Simulation summary

## hexagonal tantalum niobium carbide Ta$_5$NbC$_6$ (space group P$\bar{6}$, no. 174), at 3 GPa
LDA results
density of states N(E) averaged over approximately E$_F$ ± 0.4 eV: 0.518 states/eV per atom

## monoclinic intermetallic ZrTi$_2$FeNi$_2$ (space group P2$_1$/m, no. 11), +2% biaxial strain in the (001) plane
LDA results
density of states N(E) averaged over approximately E$_F$ ± 0.4 eV: 0.809 states/eV per atom

## trigonal hafnium oxide Hf$_6$O (space group P$\bar{3}$1c, no. 163), +2% biaxial strain in the (0001) plane
PBEsol results
density of states N(E) averaged over approximately E$_F$ ± 0.4 eV: 0.615 states/eV per atom
strain energy per atom: 12.07 meV atom⁻¹
average in-plane stress (tensile positive): 4.992 GPa

## WMo₂ReS₈ (space group Pmm2, #25), -2.4% [010] uniaxial strain
r2SCAN results
density of states N(E) averaged over approximately E$_F$ ± 0.4 eV: 0.231 states/eV per atom

## Sb4NI (space group P3m1)
PBE results
density of states N(E) averaged over approximately E$_F$ ± 0.4 eV: 0.392 states/eV per atom

## monoclinic platinum chromium oxide PtCrO$_2$ (space group C2/m, no. 12), +1.2% uniaxial strain along [001]
LDA results
density of states N(E) averaged over approximately E$_F$ ± 0.4 eV: 0.230 states/eV per atom
maximum atom-resolved spin moment: 2.371 Bohr magnetons

## monoclinic vanadium tantalum niobium oxide V$_2$TaNbO$_8$ (space group C2/m, no. 12)
PBE results
density of states N(E) averaged over approximately E$_F$ ± 0.4 eV: 0.516 states/eV per atom
spin polarisation in the vicinity of the Fermi level: 87.52 %
maximum atom-resolved spin moment: 1.678 Bohr magnetons

## trigonal lead gallium telluride PbGa$_4$Te$_7$ (space group P$\bar{3}$m1, no. 164), -4.5% biaxial strain in the (0001) plane
PBE+D3 results
density of states N(E) averaged over approximately E$_F$ ± 0.4 eV: 0.426 states/eV per atom

## cubic niobium dioxide (NbO$_2$) (space group Pa$\bar{3}$, no. 205)
revPBE results
density of states N(E) averaged over approximately E$_F$ ± 0.4 eV: 0.764 states/eV per atom

## Pt2SSe3 (space group Pm)
PBE+D3(BJ) results
density of states N(E) averaged over approximately E$_F$ ± 0.4 eV: 0.232 states/eV per atom

## tetragonal intermetallic Fe$_2$PtNi$_9$ (space group P4/mmm, no. 123), +3% biaxial strain in the (001) plane
vdW-DF-C09 results
density of states N(E) averaged over approximately E$_F$ ± 0.4 eV: 1.082 states/eV per atom
spin polarisation in the vicinity of the Fermi level: -50.29 %
maximum atom-resolved spin moment: 2.753 Bohr magnetons

## monoclinic Ge$_5$SnSiC$_5$ (space group Pm, no. 6), -0.5% uniaxial strain along [010]
r2SCAN results
density of states N(E) averaged over approximately E$_F$ ± 0.4 eV: 0.125 states/eV per atom

## Hf3NbS8 (space group I-42m)
LDA results
remark: doubtful
density of states N(E) averaged over approximately E$_F$ ± 0.4 eV: 0.347 states/eV per atom

## Hf4SSe5Te2 (space group Pm)
PBE+D3(BJ) results
density of states N(E) averaged over approximately E$_F$ ± 0.4 eV: 0.390 states/eV per atom

## monoclinic PbSi$_3$C$_2$Ge$_2$ (space group Pm, no. 6), +1% uniaxial strain along [001]
PBE results
density of states N(E) averaged over approximately E$_F$ ± 0.4 eV: 0.202 states/eV per atom

## Hf4S2Se3Te3 (space group P3m1), +2% uniaxial strain along [1-100], other dimensions held
PBE+D3(BJ) results
density of states N(E) averaged over approximately E$_F$ ± 0.4 eV: 0.181 states/eV per atom
strain energy per atom: 2.813 meV atom⁻¹
σ (uniaxial, tension positive): 1.911 GPa

## monoclinic titanium iridium oxide TiIr$_3$O$_8$ (space group P2/m, no. 10), +1% uniaxial strain along [001]
LDA results
density of states N(E) averaged over approximately E$_F$ ± 0.4 eV: 0.396 states/eV per atom
strain energy per atom: 0.305 meV atom⁻¹
σ (uniaxial, tension positive): 0.947 GPa

## trigonal intermetallic NbWAl$_{10}$ (space group P312, no. 149)
revTPSS results
remark: doubtful
density of states N(E) averaged over approximately E$_F$ ± 0.4 eV: 0.307 states/eV per atom

## trigonal intermetallic CaCdFe$_5$Zn$_5$ (space group P3m1, no. 156)
WC results
density of states N(E) averaged over approximately E$_F$ ± 0.4 eV: 0.719 states/eV per atom
spin polarisation in the vicinity of the Fermi level: -38.82 %
maximum atom-resolved spin moment: 2.386 Bohr magnetons

## trigonal Si$_2$CGe (space group P3m1, no. 156)
PBE results
density of states N(E) averaged over approximately E$_F$ ± 0.4 eV: 0.224 states/eV per atom

## SbB7N8 (space group Cm)
PBE+D3(BJ) results
remark: doubtful
density of states N(E) averaged over approximately E$_F$ ± 0.4 eV: 0.047 states/eV per atom

## orthorhombic tungsten tantalum oxide WTa$_3$O$_8$ (space group Cmmm, no. 65), +3% biaxial strain in the (001) plane, other dimensions held
PBE results
density of states N(E) averaged over approximately E$_F$ ± 0.4 eV: 0.447 states/eV per atom
strain energy per atom: 37.57 meV atom⁻¹
average in-plane stress (tensile positive): 16.23 GPa

## Zr3Mo3C2N4 (space group P3m1)
PBE results
density of states N(E) averaged over approximately E$_F$ ± 0.4 eV: 0.462 states/eV per atom

## trigonal W$_3$PtS$_2$Se$_6$ (space group P3m1, no. 156)
LDA results
density of states N(E) averaged over approximately E$_F$ ± 0.4 eV: 0.234 states/eV per atom

## HfZr5N6 (space group P-6m2)
optB88-vdW results
density of states N(E) averaged over approximately E$_F$ ± 0.4 eV: 0.276 states/eV per atom

## trigonal intermetallic CuCo$_6$Ni$_5$ (space group P3m1, no. 156)
PBE results
density of states N(E) averaged over approximately E$_F$ ± 0.4 eV: 1.089 states/eV per atom
spin polarisation in the vicinity of the Fermi level: -61.46 %
maximum atom-resolved spin moment: 1.723 Bohr magnetons

## trigonal Nb$_4$SSe$_7$ (space group P3m1, no. 156)
PBE+D3(BJ) results
remark: doubtful
density of states N(E) averaged over approximately E$_F$ ± 0.4 eV: 0.695 states/eV per atom

## trigonal titanium zirconium niobium nitride Ti$_3$ZrNb$_2$N$_6$ (space group P3m1, no. 156), at 8 GPa
r2SCAN results
density of states N(E) averaged over approximately E$_F$ ± 0.4 eV: 0.406 states/eV per atom

## hexagonal indium (In) (space group P6/mmm, no. 191)
PBEsol results
density of states N(E) averaged over approximately E$_F$ ± 0.4 eV: 0.541 states/eV per atom
highest Gamma-point phonon wavenumber of the calculated cell: 122.3 cm⁻¹

## monoclinic ruthenium gold aluminum boride Ru$_3$AuAlB$_7$ (space group Pm, no. 6), +2% biaxial strain in the (001) plane
PBEsol results
density of states N(E) averaged over approximately E$_F$ ± 0.4 eV: 0.297 states/eV per atom
average in-plane stress (tensile positive): 6.837 GPa

## monoclinic ruthenium cobalt nickel silicide RuCo$_2$NiSi$_8$ (space group C2/m, no. 12), +2% biaxial strain in the (100) plane, other dimensions held
PBEsol results
density of states N(E) averaged over approximately E$_F$ ± 0.4 eV: 0.394 states/eV per atom
strain energy per atom: 12.90 meV atom⁻¹
average in-plane stress (tensile positive): 7.571 GPa

## trigonal Si$_6$O (space group P$\bar{3}$1c, no. 163)
WC results
density of states N(E) averaged over approximately E$_F$ ± 0.4 eV: 0.343 states/eV per atom